| Crystal | Space group | System | Theory | E(ε) − E(0) [meV/atom] | τ_shear [GPa] |
|---|---|---|---|---|---|
| ordered AlAs0.5Sb0.5 | R3m | +3% shear strain between [1-100] and [0001] | LDA | 2.102 | 0.870 |